Calculated properties

Crystal & Symmetry & Case & Functional & Result \\
\hline
Co$_2$PtPdCuSi & #115 & superlattice with a 4 + 4 repeat & BEEF-vdW & magnetization M 0.41 μ_B/atom \\
Ca$_2$Sn$_4$Se$_3$S$_3$ & #13 & superlattice with a 2 + 2 repeat & HLE17 & hole effective mass (harmonic mean over directions) 0.271 mₑ \\
La2Y2Mg2AlGa & P4mm & 1 + 1 superlattice & PBEsol & V/N 26.1 Å^3/atom \\
ZrTl6 & Fm-3m & - & r2SCAN & a-axis lattice constant 9.239 Å; crystal density 11.10 g/cm3; mean NN distance 3.267 Å; average distance from Tl to its 10 nearest neighbors 3.267 Å \\
Mg$_4$Ru$_2$CuAg & #123 & superlattice with a 1 + 1 repeat & r2SCAN & enthalpy of formation -0.02 eV/atom \\
NbCoSi & #216 & - & PET-OMat-S (machine-learned potential) & bulk modulus 204 GPa \\
MoRuCo & P63/mmc & - & PBEsol & enthalpy of formation -0.03 eV/atom \\
Ti$_3$Au & #123 & - & MGGAC & mean density of states in a window of roughly ±0.4 eV centred on E$_F$ 0.907 states/eV per atom \\
Nb3TaTiMo2 & R3m & 1 + 1 superlattice & HISS & V/N 16.9 Å^3/atom \\
LaCoIn$_2$Bi & #123 & - & PBEsol & bulk modulus 70 GPa \\
LaPd$_2$SbP & #129 & - & r2SCAN & a-axis lattice constant 4.520 Å; cell parameter along the c axis 10.04 Å; crystal density 8.162 g/cm3; mean NN distance 2.690 Å; average distance from P to its 4 nearest neighbors 2.451 Å \\
HfTiN & P2/m & - & HSE06 & V/N 13.9 Å^3/atom \\